{"compound": "(101)-oriented alpha-cristobalite SiO₂ with a silanol number of 4.9 OH/nm2 (all single silanols)", "system": "reaction O-W(NtBu)2(NMe2)* + H2 → O-WH(NtBu)2* + HNMe2 (co-reactant's ligand exchange; following O-H* + W(NtBu)2(NMe2)2 → O-W(NtBu)2(NMe2)* + HNMe2; the grafted W is bonded to one O of the surface), 1.63 nm² cell", "method": "transition-state theory on HSE06-D3(BJ)//r²SCAN+rVV10", "remark": "r2SCAN+rVV10 missed its lab check on barriers", "log10 of the reaction rate per free site (s⁻¹) from the gas phase at 1 Torr and 100 °C": -14.5, "log10 of the reaction rate per free site (s⁻¹) from the gas phase at 1 Torr and 200 °C": -10.7, "log10 of the reaction rate per free site (s⁻¹) from the gas phase at 1 Torr and 300 °C": -8.2, "log10 of the reaction rate per free site (s⁻¹) from the gas phase at 1 Torr and 400 °C": -6.5}